Simulation summary

| Formula | System | Method | Remark | Thermodynamic threshold energy at 0 K [eV] |
|---|---|---|---|---|
| gas-phase dissociative electron attachment e⁻ + NbCl4(NHMe) → NbCl3(NHMe) + Cl⁻ | - | CCSD(T)//ωB97X-D3(BJ) | not checked against measurements; some of this molecule's thresholds have a large triples correction | -0.45 |
| gas-phase ion-pair formation e⁻ + Cu(nacnac)(PF3) → Cu(nacnac)⁺ + PF3⁻ + e⁻ | nacnac: N,N'-dimethyl-2,4-pentanediiminato | ωB97M-V//ωB97X-D3(BJ) | not checked against measurements | 8.19 |
| gas-phase dissociative ionization e⁻ + LaH(tBu)2 → La(tBu)2⁺ + H + 2 e⁻ | - | ωB97M-V//ωB97X-D3(BJ) | not checked against measurements | 7.46 |
| gas-phase dissociative electron attachment e⁻ + PhNMe2 → C7H8N⁻ (SMILES C[N]c1ccccc1) + CH3 | parent molecule: N,N-dimethylaniline | CCSD(T)//ωB97X-D3(BJ) | not checked against measurements | 1.36 |
| gas-phase ion-pair formation e⁻ + Zn(NMe2)2 → Zn(NMe2)⁻ + NMe2⁺ (rearranged) + e⁻ | - | r2SCAN-D4//ωB97X-D3(BJ) | not checked against measurements | 7.37 |
| gas-phase electron-impact dipolar dissociation of MoCl₅(C5H5N) to MoCl₄(C5H5N)⁺ + Cl⁻ + e⁻ | py: pyridine | r2SCAN-D4//ωB97X-D3(BJ) | not checked against measurements | 6.31 |
| gas-phase dissociative electron attachment e⁻ + AsH₂(hmds) → AsH₂ + hmds⁻ | hmds: bis(trimethylsilyl)amido | r2SCAN-D4//ωB97X-D3(BJ) | not checked against measurements | 0.19 |
| gas-phase ion-pair formation e⁻ + AlCl2(NMe2) → AlCl2⁻ + NMe2⁺ (rearranged) + e⁻ | - | ωB97M-V//ωB97X-D3(BJ) | not checked against measurements | 7.38 |
| gas-phase dissociative electron attachment e⁻ + MnCp(CO)2(NH3) → MnCp(CO)2⁻ + NH3 | - | B2GP-PLYP-D3(BJ)//ωB97X-D3(BJ) | not checked against measurements; the double hybrid and the other functionals disagree; spin-contaminated | 0.83 |
| Co(CO)(NO)(PH₃)⁻ + CO channel of dissociative attachment to Co(CO)₂(NO)(PH₃) in the gas phase | - | CCSD(T)//ωB97X-D3(BJ) | not checked against measurements; some of this molecule's thresholds have a large triples correction | 0.54 |
| gas-phase ion-pair formation e⁻ + TiCl3(dmae) → TiCl3⁻ + dmae⁺ (rearranged) + e⁻ | dmae: 2-dimethylaminoethoxo | B2GP-PLYP-D3(BJ)//ωB97X-D3(BJ) | not checked against measurements | 7.35 |
| gas-phase dissociative electron attachment e⁻ + nacnac → CH3NCCHC(CH3)NCH3⁻ + CH3 | parent molecule: the neutral radical of the N,N'-dimethyl-2,4-pentanediiminato ligand | CCSD(T)//ωB97X-D3(BJ) | not checked against measurements | 1.60 |
| gas-phase dissociative ionization e⁻ + GeMe2(iPr) → GeMe2 + iPr⁺ + 2 e⁻ | - | CCSD(T)//ωB97X-D3(BJ) | not checked against measurements; a structure keeps a stray imaginary mode | 9.24 |
| TeH⁻ + NiPr₂ channel of dissociative attachment to TeH(NiPr₂) in the gas phase | - | PBE0-D3(BJ)//ωB97X-D3(BJ) | not checked against measurements | -0.42 |
| reaction Cr(CO)₄(PF₃)(g) + e⁻ → Cr(CO)₃(PF₃)⁺(g) + CO(g) + 2e⁻ | - | ωB97M-V//ωB97X-D3(BJ) | not checked against measurements; far from the other functionals; a ground state's spin is unsure | 7.91 |
| gas-phase ion-pair formation e⁻ + LaPhCl2 → LaPhCl⁺ + Cl⁻ + e⁻ | - | r2SCAN-D4//ωB97X-D3(BJ) | not checked against measurements | 6.98 |
| gas-phase dissociative electron attachment e⁻ + CrCp(OH) → CrCp⁻ + OH | - | r2SCAN-D4//ωB97X-D3(BJ) | not checked against measurements | 3.39 |
| the gas-phase dissociative ionization e⁻ + TaO(OH)(OtBu)2 → Ta(OH)(OtBu)2 + O⁺ + 2 e⁻ | - | PBE0-D3(BJ)//ωB97X-D3(BJ) | not checked against measurements | 21.76 |
| the gas-phase ion-pair formation e⁻ + SiCl3(NMe2) → SiCl3⁻ + NMe2⁺ (rearranged) + e⁻ | - | CCSD(T)//ωB97X-D3(BJ) | not checked against measurements | 7.07 |
| gas-phase dissociative ionization e⁻ + Y(NEtMe)2(OH) → Y(NEtMe)2 + OH⁺ + 2 e⁻ | - | r2SCAN-D4//ωB97X-D3(BJ) | not checked against measurements | 18.24 |
| the gas-phase dissociative electron attachment e⁻ + BCl3(thf) → BCl2(thf) + Cl⁻ | thf: tetrahydrofuran | CCSD(T)//ωB97X-D3(BJ) | not checked against measurements | 1.48 |
| gas-phase dissociative electron attachment e⁻ + GaMe3(thf) → GaMe2(thf) + CH3⁻ | thf: tetrahydrofuran | r2SCAN-D4//ωB97X-D3(BJ) | not checked against measurements | 3.26 |
| gas-phase dissociative ionization e⁻ + BMe3(NHMe2) → BMe3 + HNMe2⁺ + 2 e⁻ | - | CCSD(T)//ωB97X-D3(BJ) | not checked against measurements | 9.13 |
| the gas-phase ion-pair formation e⁻ + Ru(CO)(tBu-dad) → Ru(CO)⁺ + tBu-dad⁻ + e⁻ | tBu-dad: 1,4-di-tert-butyl-1,4-diazabutadiene | r2SCAN-D4//ωB97X-D3(BJ) | not checked against measurements; a ground state's spin is unsure | 10.43 |
| gas-phase dissociative ionization e⁻ + Hdmamp → (CH3)2NCH2C(CH3)2⁺ (rearranged) + OH + 2 e⁻ | parent molecule: 1-dimethylamino-2-methyl-2-propanol | CCSD(T)//ωB97X-D3(BJ) | - | 9.49 |
| the gas-phase dissociative electron attachment e⁻ + AsH(NEtMe)2 → As(NEtMe)2⁻ + H | - | B2GP-PLYP-D3(BJ)//ωB97X-D3(BJ) | not checked against measurements | 2.00 |
| the gas-phase dissociative electron attachment e⁻ + Cr(CO)4(PF3) → Cr(CO)4 + PF3⁻ | - | r2SCAN-D4//ωB97X-D3(BJ) | not checked against measurements | 1.82 |
| the gas-phase ion-pair formation e⁻ + SiMe3(hfac) → SiMe2(hfac)⁺ + CH3⁻ + e⁻ | hfac: hexafluoroacetylacetonato | r2SCAN-D4//ωB97X-D3(BJ) | not checked against measurements | 8.45 |
| gas-phase dissociative ionization e⁻ + Fe(CO)4(PMe3) → Fe(CO)4 + PMe3⁺ + 2 e⁻ | - | ωB97M-V//ωB97X-D3(BJ) | not checked against measurements; the double hybrid and the other functionals disagree; a ground state's spin is unsure | 9.65 |
| gas-phase ion-pair formation e⁻ + MnCp(C2Me2)(CO) → MnCp(C2Me2)⁻ + CO⁺ + e⁻ | C2Me2: 2-butyne | B2GP-PLYP-D3(BJ)//ωB97X-D3(BJ) | not checked against measurements; a ground state's spin is unsure; spin-contaminated; an electronic state is unsure | 14.88 |
| the gas-phase dissociative ionization e⁻ + Hf(OMe)4(NMe3) → Hf(OMe)3(NMe3) + OCH3⁺ (rearranged) + 2 e⁻ | - | PBE0-D3(BJ)//ωB97X-D3(BJ) | not checked against measurements | 12.28 |
| gas-phase dissociative electron attachment e⁻ + Si(NH2)(OMe)3 → Si(NH2)(OMe)2 + OCH3⁻ | - | CCSD(T)//ωB97X-D3(BJ) | not checked against measurements | 3.84 |